DFT results

Cl1 In1 S1 (R3m), fluorine-for-sulfur substitution | the study of a defect in HSE06 (with r2SCAN+rVV10's lattice and size correction) | ionisation energy of the F donor (E_CBM − E_D) from HSE06 0.76 eV | acceptor transition level of the defect above the valence band maximum (HSE06) 2.72 eV | HSE06 depth of the defect's deepest level from the nearer band edge 0.76 eV
Br1 In1 S1 (R3m), fluorine-for-sulfur substitution | the study of a defect in HSE06 (in r2SCAN+rVV10's lattice) | ionisation energy of the F donor (E_CBM − E_D) from HSE06 0.47 eV | acceptor transition level of the defect above the valence band maximum (HSE06) 2.74 eV | HSE06 depth of the defect's deepest level from the nearer band edge 0.47 eV